DFT results

compound & system & method & remark & r‡(N–N), breaking bond [angstrom] & transition-state imaginary-mode wavenumber with immobile slab atoms, sign dropped [cm^-1] & net charge on the adsorbate at the saddle point (Bader partitioning) [e] & ZPE correction to the forward barrier [eV] \\
\hline
elementary step (CH3)2NNH2* → N(CH3)2* + NH2* over Ru(0001) in the presence of 4.9 preadsorbed C2H5 species per nm² & supercell area of 1.02 nm² & rev-vdW-DF2 & the layer has a lower arrangement that the search missed; the barrier may be too high, as the path starts above the reactants' lowest state; the search may have missed a lower arrangement of the layer & 1.95 & 326 & -0.17 & -0.07 \\